When gamma-silicon nitride is calculated with PET-OMAD-S (machine-learned potential), the relative energy E_rel (reference: I-43d structure) is -7.14 meV atom⁻¹.